DFT (PBEsol) predicts that diffusion of Si-site Sb via Si vacancies in 4H-SiC (space group #186) (path: the lowest for long-range travel within one plane, charge +1) (remark: a rival form or path lies close; the supercell may bias an open shell's anisotropy; not checked against measurements) has a slope of the migration barrier with tensile biaxial strain in the (001) plane of -316 meV/%, a slope of the migration barrier with tensile strain under uniaxial stress along [100] (minimum over orientations) of -181 meV/% and a slope of the migration barrier with tensile strain under uniaxial stress along [100] (maximum over orientations) of -24 meV/%.